Q: What does DFT-r2SCAN give for Sc3InBN5 [#44]?
A: The computed smallest direct gap is 1.127 eV.